Simulation summary

r²SCAN predicts that the largely disordered HfPd–a-HfO2 interface (remark: a learned potential made the glass) has a vacuum work function of the separated metal slab of 3.531 eV and an unrelaxed work of adhesion of 3.944 J m-2.
r2SCAN+rVV10 predicts that L12 VIr3(111) deposited on SnSe(100) (Pnma) has a d_min (film–substrate) of 2.58 angstrom and an interfacial dipole shift of 1.54 eV.
r2SCAN+rVV10 gives tetragonal InGaAs2(112) [zincblende (110)] deposited on perovskite SrBiO3(010) an interface separation energy of 1.78 J m-2, a d_min (film–substrate) of 1.80 angstrom and an interfacial dipole shift of 0.57 eV.
r2SCAN+rVV10 predicts that cubic CuI(110) grown on tetragonal CuInS2(101) (remark: this method missed its lab check) has a valence band offset ΔE_v (positive if lower in CuInS2) of 0.48 eV and a conduction band offset ΔE_c (positive if lower in CuInS2) of 1.66 eV. In the lab, the interface of CuI with CuInS2 shows a valence band offset of 0.1 eV (in size, core-level XPS).
r2SCAN+rVV10 gives P4/mmm TiAl(001) on I-42m Cu2ZnSiTe4(001) a d_min (film–substrate) of 2.52 angstrom and an interfacial dipole shift of -0.06 eV.
r2SCAN+rVV10 predicts that HfO2(001) (Pbca) deposited on orthorhombic NiSi(001) (remark: this method missed its lab check) has an out-of-plane static dielectric constant of the film of 19.1.
r²SCAN gives amorphous Si1O0.8N0.8 on Si (remark: a learned potential made the glass; this method failed its lab check) a gate dielectric density of 2.489 g/cm³ and a relative permittivity of the insulating film at optical frequencies of 2.884.
r²SCAN gives a LaH2/GaN(0001) Schottky contact a specific interfacial energy of 0.61 J m-2.
r2SCAN+rVV10 predicts that trigonal TiTe2(0001) deposited on monoclinic Hf2Te(100) has an interface separation energy of 0.98 J m-2, a d_min (film–substrate) of 2.95 angstrom and a contact potential difference Φ(TiTe2) − Φ(Hf2Te) of 0.92 eV.
r²SCAN gives the crystalline TiZrN2–a-HfSiO4 interface, interfacial oxygen 7 nm⁻² (remark: a learned potential made the glass; this method failed its lab check) a gate electrode EWF of 5.053 eV.
HSE06 + spin-orbit coupling gives an InGaSb (In content 62.5%)/AlSb heterostructure on In0.625Ga0.375Sb(001) a conduction band offset ΔE_c (positive if lower in In0.625Ga0.375Sb) of 0.685 eV, a valence band offset ΔE_v (positive if lower in AlSb) of 0.320 eV, a theoretical band gap E_g of In0.625Ga0.375Sb of 0.127 eV and a theoretical band gap E_g of AlSb of 1.132 eV.
r2SCAN+rVV10 gives P4/nmm LaOF(101) on P-6m2 InSe(0001) an interface separation energy of 0.38 J m-2, a d_min (film–substrate) of 3.38 angstrom and an interfacial dipole shift of 0.16 eV.
r2SCAN+rVV10 gives La(111) on TaB(101) (CrB structure) a work of interfacial separation per unit area of 3.06 J m-2, an interfacial work of adhesion (bounded above by 2γ of the metal) of 1.70 J m-2, a contact angle θ of 0 degrees and an equilibrium interfacial distance d_0 of 2.21 angstrom.
r2SCAN+rVV10 predicts that rhombohedral Ga2O3(0001) deposited on single-layer WSe2 (remark: this method missed its lab check) has an out-of-plane static dielectric constant of the film of 17.8.
r2SCAN+rVV10 with HSE06 band edges predicts that hexagonal WS2(0001) grown on chalcopyrite AgAlTe2(103) has a valence band offset ΔE_v (positive if lower in AgAlTe2) of -0.19 eV and a conduction band offset ΔE_c (positive if lower in AgAlTe2) of -0.65 eV.
r2SCAN with HSE06 band edges predicts that IrGe on 6H-SiC(000-1) (remark: this method failed its lab check) has a Schottky barrier height for electrons of 1.03 eV and a Schottky barrier height for holes of 1.88 eV.